Simulation summary

1. PdPtSi(100) (C2/m, monoclinic), 13.1 Å film: optB88-vdW work function 4.84 eV
2. CaInPd2Sr (Cc, monoclinic): DFT (LDA) mean density of states in a window of roughly ±0.4 eV centred on EF 0.438 states/eV per atom, energy relative to the composition-weighted average of Sr2Pd2In and Ca2Pd2In in their C2/c forms 8.756 meV atom⁻¹
3. ZrN, (10-10) film, about 8 Å thick, with Ti for the outermost Zr: DFT (r2SCAN) work function 3.21 eV
4. Cs2SrPbF6 (Fm-3m): r2SCAN+rVV10 directionally averaged hole effective mass (harmonic mean) 1.221 mₑ
5. antifluorite dilithium selenide(110) (Fm-3m, cubic), 8.5 Å film: DFT (r2SCAN) surface energy σ 0.50 J/m^2
6. ordered Mg0.25Cd0.25Zn0.5S(010) (Cm, monoclinic), 5.9 Å film: DFT (LDA) ionization potential (IP) 6.42 eV
7. spinel magnesium indate (Fd-3m, cubic): AM05 calculated largest eigenvalue gap in the neighborhood of the Fermi level 2.028 eV, calculated occupied-unoccupied gap 2.028 eV
8. Al2B6Fe (C2/m, monoclinic), neutral missing boron atom (site 2 of 3), 27-atom cell: DFT-PBEsol mean outward displacement of first-shell atoms from the defect site 0.008 Å, max. displacement of host atoms 0.152 Å